At the DFT (r2SCAN) level, the (100) surface of BaMo3O10 in P21/c (ending in 2 O over O) shows a direction-averaged surface stress (tensile positive) of 0.3 N/m.
At the DFT (r2SCAN) level, the NiAs-type chromium(II) telluride(10-12) surface (terminated by Te over 2 Cr) shows a direction-averaged surface stress (tensile positive) of 1.5 N/m.
At the DFT (r2SCAN) level, the inverse perovskite InTi3C(111) surface (terminated by half a plane of C over Ti3In) shows a direction-averaged surface stress (tensile positive) of 1.2 N/m.
According to DFT (r2SCAN), the monoclinic Zn3PtCa3(20-1) surface in C2/m (terminated by Ca over Ca, Ca and Zn) has a direction-averaged surface stress (tensile positive) of 0.6 N/m.
According to DFT (r2SCAN), the triclinic Lu2CuS2O14Te2(01-1) surface in P-1 (terminated by O over O, half a plane of S, O, O and Lu) has a direction-averaged surface stress (tensile positive) of 0.6 N/m.
According to DFT (r2SCAN), the orthorhombic Zr3S(010) surface in Cmcm (terminated by S over 2 Zr) has a direction-averaged surface stress (tensile positive) of 3.6 N/m.
According to DFT (r2SCAN), the orthorhombic Rh5Ti3(201) surface in Pbam (terminated by TiRh over Rh) has a direction-averaged surface stress (tensile positive) of 2.8 N/m.
According to DFT (r2SCAN), the trigonal CuNiSb2(10-10) surface in P-3m1 (terminated by Sb over NiCu) has a direction-averaged surface stress (tensile positive) of 0.5 N/m.